A B_{i}⁰ center in Zr4NbCN4 (R-3m, No. 166) (30 atoms per supercell, pure elements as reference) was studied in AM05 (remark: doubtful: it includes the strain energy of another functional's geometry), where its formation energy equals 3.52 eV.